DFT results

We ran r2SCAN meta-GGA on one added atom of tantalum in RuSi (space group Pm-3m) (on a Si site, having kicked out the Si atom) and found that its Ta magnetic moment is 0 Bohr magnetons, its trace of the relaxation volume tensor is 32.6 Å3, its minimum Ta-Si distance is 2.61 Å and its minimum Ta-Ru distance is 2.66 Å.